Calculated properties

[HSE06] ScPaF8 [P4/mcc]: calculated minimum direct energy gap = 6.11 eV